Compound & Symmetry & Theory & Result \\
\hline
Mg$_{3}$Rh$_{5}$B$_{2}$ & P4/mbm & r2SCAN meta-GGA & L* (CIELAB colour) 76; a* 0.00; CIELAB b* (+ yellow, − blue) 1; metric chroma C*$_{ab}$ 1 \\
Tl2PdBr2Cl2 & Cmmm & r²SCAN+rVV10 & main component V$_{zz}$ of the EFG tensor at Tl 3.50 ×10²¹ V/m²; electric field gradient asymmetry η at the thallium nucleus 0.93; main component V$_{zz}$ of the EFG tensor at Br 33.9 ×10²¹ V/m²; electric field gradient asymmetry η at the bromine nucleus 0.06; Br quadrupolar coupling constant C$_{Q}$ (absolute value) 253 MHz; Br NQR frequency ν$_{NQR}$ (highest line) 127 MHz \\
Zr$_{4}$MnPd$_{3}$ & P4/mmm & r2SCAN meta-GGA & Zr 4d partial density of states at the Fermi level per eV per Zr atom 1.01; Mn 3d partial density of states at the Fermi level per eV per Mn atom 0.57; Pd 4d partial density of states at the Fermi level per eV per Pd atom 0.25 \\
Li2AgBiI6 & R3 & r²SCAN+rVV10 & mean net atomic charge of Li from Bader analysis 0.91 e; mean net atomic charge of Ag from Bader analysis 0.42 e; mean net atomic charge of Bi from Bader analysis 1.19 e; mean net atomic charge of I from Bader analysis -0.57 e \\
KBa2V2F11 & C2/m & r²SCAN+U shifted to the HSE06 gap & RI (long-wavelength limit) 1.48; electronic contribution to the dielectric constant 2.18; index of refraction at 589 nm 1.49; optical anisotropy Δn in the long-wavelength limit 0.024; Δn at 589 nm 0.025; Abbe value 77 \\
Pr$_{2}$Br$_{5}$ & P2$_{1}$/m & r²SCAN+rVV10 & electron effective mass 1.90 mₑ \\
FrZnMnF$_{6}$ & Imma & r²SCAN+U & Mn-site μ$_{spin}$ magnitude (incl. SOC) 3.31 μ_B \\
CaTcO3 & Pnma & r2SCAN meta-GGA & ⟨V$_{Bader}$⟩(Ca) 11.3 Å3; ⟨V$_{Bader}$⟩(Tc) 10.4 Å3; ⟨V$_{Bader}$⟩(O) 12.1 Å3 \\